Ag3AsO4 [P-43n], Ni substituting for As, 1 in 4 by HSE06 => density of states within about 0.4 eV of the Fermi level 0.180 states/eV per atom, spin polarisation near the Fermi level -95.81 %, net spin moment of the cell 5 μB, largest spin moment on one atom 2.007 μB
KRhTe₂(112̄0) slab [R3m, rhombohedral], film thickness 8.2 Å by PBEsol => mean distance to the nearest neighbour 2.787 Å, distance between the film's outermost nuclei 6.931 Å, shortest distance between two atoms 2.530 Å
YI3, sheet by HLE16 => ionization energy 8.20 eV
Co₂FeHf₃ [P3̄m1, trigonal] by PBEsol+DMFT => largest lasting moment of a d shell in the paramagnet 0.618 μB, largest instantaneous moment of a d shell 1.718 μB
PdAgO2 [P2/m] by M08-HX => calculated widest gap near the Fermi level 4.079 eV, calculated gap between filled and empty levels 4.079 eV
CuF₆Zr [C2/m, monoclinic] by r2SCAN => largest spin moment on one atom 0.829 μB
rock-salt ScSe [Fm3̄m, cubic], substitutional B impurity at the Se site, sublattice concentration 1/16 by LDA => density of states within about 0.4 eV of the Fermi level 0.609 states/eV per atom
MoPd₅, thin (101̄0)-oriented layer, thickness ≈ 8 Å, indexed as {11-20} in the underlying hexagonal cell, Pt substituted for the outermost Pd by WC => work function 5.11 eV
PtPdNi2Si3Ge [Pm] by LAK (remark: doubtful: it includes the strain energy of another functional's geometry) => energy of mixing from PtPdNi2Ge4 and PtPdNi2Si4 in the Pm structure 2.397 meV/atom
Co₂InNb₂(100) slab [P4/mbm, tetragonal], film thickness 3.5 Å by r2SCAN+rVV10 => surface energy 2.34 J/m2
Cs2AgNbS4 [P-1], Cd substituting for Ag, 1 in 4 by r2SCAN => net spin moment of the cell 1 μB, largest spin moment on one atom 0.320 μB
α-OsP₄ [P2₁/c, monoclinic], neutral Li at an interstitial site, 30-atom simulation cell, P-rich chemical potentials by PBEsol => formation energy 1.11 eV